Computed values

PBEsol predicts that the band of the antisymmetric C-H stretch of CH2 bonded to C and Si (mixed with the antisymmetric C-H stretch of CH2 bonded to two C; one mode per cell) at the reacting site after the step O-H* + O-Si(nPr)Cl2* → (O)2Si(nPr)Cl* + HCl (earlier: Si(nPr)Cl3 binds at O-H and loses Cl as HCl) on amorphous SiO2 surface with 4.1 OH groups per nm² (1.5 nm² cell) (remark: not checked against measurements; one small patch, and a learned potential made the glass; the product may have lower forms; rough, from few k-points) has an IIR per cell (in-plane, x + y) of 1.6 km/mol.